Computed values

When AlInNd2 in P4/mmm is calculated with PBEsol+U, the calculated band-gap energy is 0.00 eV. When nickel monosilicide in Pmmn is calculated with PBEsol+DMFT, the calculated band-gap energy is 0.00 eV. Experiment gives NiSi (Pnma) a band gap of 0 eV (metallic, no gap). When antiperovskite Y3AlC is calculated with HSE, the calculated band-gap energy is 0.00 eV. When Bi2AgPdBa in P4/nmm is calculated with vdW-DF-cx, the DOS near EF (about ±0.4 eV) is 0.382 states/eV per atom. When GaAg2Ba in R-3m is calculated with SevenNet-l3i5 (machine-learned potential), the atomic volume is 27.2 Å3/atom. We ran GGA-PBEsol on anatase titanium dioxide in I41/amd and found that its incompressibility is 190 GPa. Experimentally, TiO2 (I41/amd) has a bulk modulus of 179 GPa (anatase, isothermal, high-pressure compression). We ran v2-sregTM on Sc2Ag2Cu2InGa in P-4m2 (1 + 1 superlattice) and found that its DOS near EF (about ±0.4 eV) is 0.372 states/eV per atom. We ran PET-OMat-S+D3(BJ) (machine-learned potential) on AgPN2 in I-42d and found that its stiffness matrix element C44 is 105.8 GPa, its highest Γ-point phonon frequency of the simulation cell is 1068 cm^-1, its polycrystalline Poisson's ratio ν (Hill average) is 0.306, its isotropic aggregate VP is 6.870 km s⁻¹, its aggregate shear-wave velocity VS is 3.630 km s⁻¹ and its θD from the mean sound velocity is 543.7 K. We ran r²SCAN on Co2ZrLaSiGe in P2/c (2/2 SL) and found that its ρ is 6.931 g/cm^3, its mean nearest-neighbour distance is 2.546 Å, its lattice constant a is 7.193 Å, its lattice parameter b is 8.324 Å, its lattice parameter c is 7.183 Å and its conventional unit-cell parameter β is 90.39 degrees. When InAgSeTe in R3m is calculated with r²SCAN, the E_form is -0.35 eV/atom. When Cr3Si-type trimolybdenum silicide is calculated with PBEsol+DMFT, the max. long-lived d moment (PM state) is 0.032 μ_B, the instantaneous d-shell moment (maximum over sites) is 1.740 μ_B and the effective mass enhancement is 1.093. When a 2D sheet of silicon disulfide (bilayer, 0° twist, S over deeper-lying S) is calculated with HSE06+BSE, the electron–hole binding energy of the lowest direct excitonic state is 0.619 eV and the energy of the lowest optically active exciton is 2.524 eV.